First-principles data

HSE06+D3(BJ) run on Pt₃SeS₃Te₂ (P3m1) finished: density of electronic states g(E) within roughly 0.2 eV on either side of the Fermi level = 0.107 states/eV per atom
r2SCAN+rVV10 run on Ca (calcium metal) (I4/mmm) finished: density of electronic states g(E) within roughly 0.2 eV on either side of the Fermi level = 1.357 states/eV per atom, ⟨v_F⟩ = 4.065 10⁵ m/s, elastic modulus C11 = 17.28 GPa, elastic modulus C12 = 23.98 GPa, elastic modulus C13 = 14.79 GPa, elastic modulus C33 = 18.21 GPa